GGA-PBEsol predicts that an isolated sheet of In₃Al₂GaSe₄Te₂ (+3% uniaxial strain along a shortest lattice vector) has a lattice parameter a of 4.084 angstrom, a unit cell dimension b of 20.33 angstrom, a mean nearest-neighbour distance of 2.532 angstrom, an out-of-plane distance between the outermost atoms of 5.519 angstrom, a d_min(Ga–first shell) of 2.434 angstrom and a longest center-to-vertex distance in the Ga coordination polyhedron of 2.608 angstrom.
PBEsol+D3(BJ) predicts that CuGaCl₄ (P2/m) has a conduction-band effective mass of 0.65 m_0.
GGA-PBEsol gives PtNiGe₂ (Pmn2₁) (-3% uniaxial strain along [010], other dimensions held) a D(E) averaged from about 0.2 eV below to about 0.2 eV above E_F of 0.327 states/eV per atom, a ΔE vs. the undeformed cell of 11.31 meV/atom and a uniaxial stress (+ tensile, − compressive) of -7.904 GPa.
GGA-PBEsol predicts that CoIn₃ (P6₃/mmc) (remark: without LO-TO splitting) has a highest Γ-point phonon frequency of 227 cm⁻¹.
r²SCAN+rVV10 gives VWS₄ (Cm) (on the lattice of NbWS4) a D(E) averaged from about 0.2 eV below to about 0.2 eV above E_F of 0.436 states/eV per atom.
r²SCAN+D3(BJ)-ATM gives LiAuO (I4/mmm) a lowest zone-center optical phonon frequency (negative if imaginary) of 52.93 cm⁻¹.
revTPSS predicts that FeCoPt (I4mm) has a theoretical electronic band gap of 0.00 eV.
GGA-PBEsol predicts that Al₄As₃Sb (Cm) (+3% biaxial strain in the (010) plane) (remark: doubtful) has an ε(0) of 13.0.
GGA-PBE gives ScAl₂ (Fd-3m) (on the lattice of YAl2) a mean nearest-neighbour distance of 2.944 angstrom and a mean bond length between the Sc site and its 16 nearest neighbours of 3.300 angstrom.
GGA-PBEsol gives In₃GaP₄ (P-43m) (-1% biaxial strain in the (001) plane) a volume per atom of 23.7 Å³ per atom.
rSCAN predicts that InB₅N₃As₃ (Cm) (remark: doubtful: it includes the strain energy of another functional's geometry) has a ΔE_f of -0.23 eV/atom.
Tersoff (force field) predicts that CSi₃ (P-4m2) (at 3 GPa) has a lowest zone-center optical phonon frequency (negative if imaginary) of 331.9 cm⁻¹.
GGA-PBE predicts that Ta6V4Au5 (P42/mnm) has a total magnetic moment per atom of 0.00 μB per atom.
rev-vdW-DF2 gives potassium tetrafluoroargentate(II) (K₂AgF₄) (Cmmm) (remark: doubtful: it includes the strain energy of another functional's geometry) a ΔE_f of -2.04 eV/atom.
HSE06@PBE predicts that an isolated sheet of germanium monosulfide (GeS) has an ionization potential of 5.54 eV.
PET-OMAD-S (machine-learned potential) predicts that 3C-silicon carbide (F-43m) has a VRH shear modulus G of 173.5 GPa, a VRH Young's modulus of 409.3 GPa, an elastic constant C11 of 370.3 GPa, an elastic constant C12 of 134.1 GPa, an elastic constant C44 of 224.6 GPa and a VRH Poisson's ratio of 0.179. As measured, it has a shear modulus of 168.3 GPa (β, cubic), a Young's modulus of 450 GPa (polycrystal, CVD, average of commercial grades), a C11 of 390 GPa (cubic), a C12 of 142 GPa (β, single crystal, 298 K), a C44 of 256 GPa (cubic) and a Poisson's ratio of 0.17 (β).
GGA-PBE gives alpha-ferrous sulfate (spins ferromagnetic) (remark: doubtful: the gap is so narrow that the bands may be crossed or inverted) a theoretical electronic band gap of 0.09 eV.
HSE06@PBE predicts that Sb4S4BrI3 (Pm) (+1% uniaxial strain along [001]) (remark: doubtful: the step to a band edge, which was taken from another method's bands, may not hold here) has a theoretical direct band gap of 2.246 eV.
GGA-PBE predicts that Pb₂GaNbO₆ (P4/mmm) has an orientationally averaged effective hole mass (harmonic average) of 0.510 m_0.
DFT-LDA predicts that Sc2GaAlO6 (P-6m2) (at 8 GPa) has an orientationally averaged effective hole mass (harmonic average) of 1.077 m_0.
rVV10 predicts that Zr2SeTe3 (P3m1) (-1.2% uniaxial strain along [1-100]) has a volume per atom of 30.2 Å³ per atom.
GGA-PBEsol gives an isolated sheet of cobalt chloride (CoCl₂) (+1.2% biaxial strain in its plane) a maximum spin magnetic moment on a single atom of 2.529 μ_B.
MS2 predicts that GaAlP2 (P3m1) has a volume per atom of 20.6 Å³ per atom.
GGA-PBEsol gives an isolated sheet of In₃GaSe₃S (+0.75% biaxial strain in its plane) an ionization potential of 5.99 eV.